{"compound": "AlB2-type NbB2", "space_group": "P6/mmm", "system": "Br substituting for B, 12.5% Br", "method": "DFT-LDA", "D(E) averaged from about 0.4 eV below to about 0.4 eV above E_F [states/eV per atom]": 0.413}
{"compound": "MnPdNi₄", "space_group": "No. 216", "system": "neutral N interstitial defect (Nᵢ), 24-atom supercell", "method": "DFT (PBEsol)", "D(E) averaged from about 0.4 eV below to about 0.4 eV above E_F [states/eV per atom]": 1.235, "spin polarisation in the vicinity of the Fermi level [%]": -19.30, "max. atomic spin moment m_s [Bohr magnetons]": 3.682}
{"compound": "LaB₂C", "space_group": "No. 166", "method": "DFT (r2SCAN)", "D(E) averaged from about 0.4 eV below to about 0.4 eV above E_F [states/eV per atom]": 0.278}
{"compound": "La₂AgSi", "space_group": "No. 11", "system": "neutral La-on-Ag antisite (LaAg), 32-atom supercell", "method": "DFT-LDA", "D(E) averaged from about 0.4 eV below to about 0.4 eV above E_F [states/eV per atom]": 0.968}
{"compound": "ScPtGa", "space_group": "No. 157", "system": "Hg dopant on a Ga site (HgGa), 1 out of 9", "method": "DFT (r2SCAN)", "D(E) averaged from about 0.4 eV below to about 0.4 eV above E_F [states/eV per atom]": 0.558}
{"compound": "Mg₂B", "space_group": "No. 164", "system": "Al dopant on a B site (AlB), 1 out of 18", "method": "DFT (PBEsol)", "D(E) averaged from about 0.4 eV below to about 0.4 eV above E_F [states/eV per atom]": 0.328}
{"compound": "Ga₂AlN₂As", "space_group": "No. 156", "system": "Zn dopant on an Al site (ZnAl) (3-fold site), 1 out of 6", "method": "r²SCAN+D4", "D(E) averaged from about 0.4 eV below to about 0.4 eV above E_F [states/eV per atom]": 0.073}
{"compound": "Mo₅Si₃", "space_group": "No. 15", "system": "Hf dopant on a Mo site (HfMo) (15-fold site), 1 out of 20", "method": "r²SCAN+D3(BJ)", "D(E) averaged from about 0.4 eV below to about 0.4 eV above E_F [states/eV per atom]": 0.555}
{"compound": "Rh₂AgSe₄", "space_group": "No. 141", "system": "neutral Rh self-interstitial (Rhᵢ), 28-atom supercell", "method": "DFT (r2SCAN)", "D(E) averaged from about 0.4 eV below to about 0.4 eV above E_F [states/eV per atom]": 0.370}
{"compound": "HfNiP", "space_group": "No. 62", "system": "neutral vacancy on the P sublattice (VP), 24-atom supercell", "method": "DFT (r2SCAN)", "D(E) averaged from about 0.4 eV below to about 0.4 eV above E_F [states/eV per atom]": 0.479}
{"compound": "Mn₁₀FeOs", "space_group": "No. 1", "method": "DFT (r2SCAN)", "D(E) averaged from about 0.4 eV below to about 0.4 eV above E_F [states/eV per atom]": 1.243, "energy of mixing ΔE_mix (reference states: Mn₅Fe and Mn₅Os, both in space group Cm) [meV per atom]": -5.502}
{"compound": "MgLaSn", "space_group": "No. 157", "method": "hybrid DFT (HSE06)", "D(E) averaged from about 0.4 eV below to about 0.4 eV above E_F [states/eV per atom]": 0.666}
{"compound": "Sr4Cu4Si3Ge5", "space_group": "Cm", "method": "GAM", "D(E) averaged from about 0.4 eV below to about 0.4 eV above E_F [states/eV per atom]": 0.352}
{"compound": "FePd₄Pt₄", "space_group": "No. 12", "method": "DFT (r2SCAN)", "D(E) averaged from about 0.4 eV below to about 0.4 eV above E_F [states/eV per atom]": 1.006, "spin polarisation in the vicinity of the Fermi level [%]": -15.05, "max. atomic spin moment m_s [Bohr magnetons]": 3.486}
{"compound": "Sn3AsTe2", "space_group": "P-1", "system": "Cl substituting for Te, 1 in 12", "method": "DFT (r2SCAN)", "D(E) averaged from about 0.4 eV below to about 0.4 eV above E_F [states/eV per atom]": 0.357}
{"compound": "TiNb₃Al₁₂", "space_group": "No. 229", "method": "N12-SX", "D(E) averaged from about 0.4 eV below to about 0.4 eV above E_F [states/eV per atom]": 0.426}
{"compound": "Ti₈Co₂PdSb₄", "space_group": "No. 5", "method": "DFT (PBEsol)", "D(E) averaged from about 0.4 eV below to about 0.4 eV above E_F [states/eV per atom]": 0.945}
{"compound": "Cu₄NiSi₂S₇", "space_group": "No. 1", "system": "Ga dopant on a Si site (GaSi), 1 out of 4", "method": "DFT (PBEsol)", "D(E) averaged from about 0.4 eV below to about 0.4 eV above E_F [states/eV per atom]": 0.485, "spin polarisation in the vicinity of the Fermi level [%]": -11.47, "net spin magnetization integrated over the cell [Bohr magnetons]": 2.054, "max. atomic spin moment m_s [Bohr magnetons]": 0.657}
{"compound": "CoNi₄Cu₃", "space_group": "No. 10", "method": "EV93", "D(E) averaged from about 0.4 eV below to about 0.4 eV above E_F [states/eV per atom]": 1.158, "spin polarisation in the vicinity of the Fermi level [%]": -53.42, "max. atomic spin moment m_s [Bohr magnetons]": 1.783}
{"compound": "TiCoP", "space_group": "No. 62", "method": "hybrid DFT (HSE06)", "D(E) averaged from about 0.4 eV below to about 0.4 eV above E_F [states/eV per atom]": 0.218}
{"compound": "HfTi₇N₈", "space_group": "No. 12", "system": "Zr dopant on a Ti site (ZrTi) (site 4 of 4), 1 out of 21", "method": "HSEsol", "remark": "doubtful: the cell isn't fully relaxed", "D(E) averaged from about 0.4 eV below to about 0.4 eV above E_F [states/eV per atom]": 0.312}
{"compound": "Ba₃FeTa₂O₉", "space_group": "No. 164", "method": "optB88-vdW", "D(E) averaged from about 0.4 eV below to about 0.4 eV above E_F [states/eV per atom]": 0.219, "spin polarisation in the vicinity of the Fermi level [%]": -100, "max. atomic spin moment m_s [Bohr magnetons]": 3.610}
{"compound": "MoRh₃Al₂", "space_group": "No. 123", "system": "Cu dopant on a Rh site (CuRh) (13-fold site), 1 out of 12", "method": "DFT (r2SCAN)", "D(E) averaged from about 0.4 eV below to about 0.4 eV above E_F [states/eV per atom]": 0.423}
{"compound": "Pt₆PdSn", "space_group": "No. 123", "method": "r²SCAN+D3(BJ)+SOC", "D(E) averaged from about 0.4 eV below to about 0.4 eV above E_F [states/eV per atom]": 0.904}